Calculated properties

H-terminated (111) face of diamond, neutral S atom on C's site, slab model with a 0.88 nm² lateral cell by r2SCAN+rVV10 (remark: this method missed its lab check; a carrier lies partly on the slab's underside; includes a rearrangement of the surface; its electronic state is in doubt) => segregation energy from the eighth atomic layer to the second atomic layer (negative if favourable) -4.38 eV